Task: estimate the LAK on r2SCAN geometries result for an O atom (bonded to 1 In, 1 Ga and 1 Zn; 3.90 Å from the defect) at interstitial H (charge -1; as H on metal; nearest metals In at 1.8 Å, Ga at 2.1 Å, Ga at 2.6 Å, Ga at 2.8 Å and Ga at 2.8 Å) in non-crystalline InGaZnO4 formed by cooling at 3 kelvin per picosecond (remark: such values missed their lab check; a learned potential made the glass; usually not the lowest form at this charge; includes a lasting rearrangement of the glass).
Answer: NQCC C_Q for ¹⁷O 3.56 MHz